DFT results

Within RPBE on rescaled rev-vdW-DF2 geometries, substitutional Mo at the Ti site 1.1 Å below the Si/Ti-terminated Ti₅Si₃(0001) surface (remark: the same calculation in rev-vdW-DF2 missed its lab check on pure metals) is found to have an energy to replace one titanium atom with molybdenum using the elemental solids as reservoirs of 0.28 eV and an impurity segregation energy, E(this site) − E(same site type 3.8 Å deep) of 0.10 eV.
one S-for-Sc substitution 2.6 Å deep in ScSi(010) with Sc termination (axes c < a < b, S relaxes off the site) was studied in rev-vdW-DF2 (remark: this method missed its lab check on pure metals; run without spin, though it may be magnetic), where its S-for-Sc substitutional energy with μ(S) = E(H₂S, gas) − E(H₂, gas) and μ(Sc) = E(solid Sc) per atom equals 2.14 eV and its impurity segregation energy, E(this site) − E(same site type 4.8 Å deep) equals -0.05 eV.
Within r2SCAN+rVV10 on rescaled rev-vdW-DF2 geometries, In-substituted TiSi(210) (one Si replaced in the terminating Si/Ti plane) (axes b < c < a) (remark: the same calculation in rev-vdW-DF2 missed its lab check on pure metals) is found to have a substitution energy E_sub with InH₃ gas minus 3/2 H₂ as the In reservoir and solid Si as the Si reservoir of -0.99 eV and an impurity segregation energy, E(this site) − E(same site type 5.0 Å deep) of -1.24 eV.
Within rev-vdW-DF2, the Mo_Co defect 1.9 Å beneath the Co/Si-terminated (110) surface of CoSi₂ (Mo shifts off the site during geometry optimization) (remark: this method missed its lab check on pure metals; metastable, as the impurity lies lower away from the site) is found to have a Mo-for-Co substitutional energy E_subst (reference states: pure solid Mo, pure ferromagnetic solid Co) of 1.82 eV.
Zr in place of one Mo atom 4.6 Å below the Mo(100) surface was studied in BEEF-vdW on rescaled rev-vdW-DF2 geometries (remark: the same calculation in rev-vdW-DF2 missed its lab check on pure metals), where its energy to replace one molybdenum atom with zirconium using the elemental solids as reservoirs equals 0.17 eV.
Within RPBE on r2SCAN geometries, lithium in place of an tungsten atom in amorphous W₆₄B₂₀N₁₆ (avg. over sites) (remark: not checked against measurements; a learned potential made the glass) is found to have a substitutional energy with respect to bulk lithium and bulk tungsten of 0.42 eV.
Within RPBE on rescaled rev-vdW-DF2 geometries, Pd substituting for one Mo atom at a depth of 4.1 Å in Si-terminated Mo₃Si(110) (remark: the same calculation in rev-vdW-DF2 missed its lab check on pure metals) is found to have an energy to replace one molybdenum atom with palladium using the elemental solids as reservoirs of 1.27 eV.
Within RPBE on r2SCAN geometries, indium in place of an tantalum atom in amorphous Ta₅₀N₃₂O₁₈ (avg. over sites) (remark: not checked against measurements; a learned potential made the glass) is found to have a substitutional energy with respect to bulk indium and bulk tantalum of 2.41 eV.